Simulation summary

At the r2SCAN+rVV10 level, a neutral Ru$_{\mathrm{i}}$ center in RuZrI$_6$ [No. 157] (24-atom simulation cell, with respect to the elemental phases) shows a ΔE$_f$ of 2.49 eV.